First-principles data

We ran DFT-PBEsol on neutral Ca on the Al site (Ca_Al) (site 1 of 5) in Al7AgCa2 (No. 99) (supercell size: 40 atoms) and found that its mean density of states in a window of roughly ±0.4 eV centred on E_F is 0.317 states/eV per atom.

We ran PET-OMat-S (machine-learned potential) on Ni2PdCo3 (No. 187) (remark: without LO-TO splitting) and found that its ω_max(Γ) is 282 cm^-1.